{"compound": "low-density non-crystalline InGaZnO₄ (mass density 5.24 g/cm³)", "system": "O atom (bonded to 2 In and 1 Zn; to 2 In and 2 Zn without the defect; 2.71 Å from the defect) at interstitial H (charge -1; as a hydroxyl; nearest metals Ga at 2.4 Å, Zn at 2.5 Å, Ga at 2.6 Å, Zn at 2.6 Å and Zn at 3.0 Å)", "method": "DFT-r2SCAN", "remark": "such values missed their lab check; a learned potential made the glass; metals trap two of the electrons, and in HSE06 such forms are almost never as stable as charge +1; includes a lasting rearrangement of the glass", "¹⁷O quadrupolar coupling constant C_Q [MHz]": 3.98, "η_Q": 0.47}